First-principles data

* ruthenium metal (Ru) in #194, freestanding (11-20) thin film (t = 0.95 nm), 7 monolayers: r²SCAN (remark: this method missed its lab check on elements' work functions; magnetic here, unlike the bulk, perhaps spuriously) work function 4.40 eV
* clean (111) surface of copper, MoCl5 adsorbed on a full inhibitor layer of ethanol (bound by EtOH → C2H5O* + ½ H2; 4.7 per nm²), in-plane cell area 1.48 nm²: transition-state theory on optB88-vdW//r2SCAN+rVV10 (remark: not checked against measurements; the inhibitors move aside, over an unknown barrier; with estimated vibrations) Arrhenius desorption activation energy of the intact molecule at 400 °C 2.21 eV, common logarithm of k_des in s⁻¹ for the molecularly adsorbed species leaving intact at 250 °C -3.6, common logarithm of k_des in s⁻¹ for the molecularly adsorbed species leaving intact at 400 °C 1.1, common logarithm of k_des in s⁻¹ for the molecularly adsorbed species leaving intact at 550 °C 4.1
* Ni2Si in Pnma, randomly placed Ni vacancies, 12.0 per 100 lattice sites, or 18% of the Ni sites: r2SCAN on PBEsol geometries N(EF) 0.42 states/(eV atom)
* polar o-phase (Pca21) HfO2 (110) film with 8 layers of metal ions and vacuum on both sides, polar axis [001], HF-covered surfaces (1 HF/36 Å² each): r2SCAN+rVV10 (remark: not checked against measurements) effective coordination number (ECN) in cation layer 1 from the surface, top and bottom averaged 5.9, effective coordination number (ECN) in cation layer 2 from the surface, top and bottom averaged 6.6, effective coordination number (ECN) in cation layer 3 from the surface, top and bottom averaged 6.8, effective coordination number (ECN) in cation layer 4 from the surface, top and bottom averaged 6.8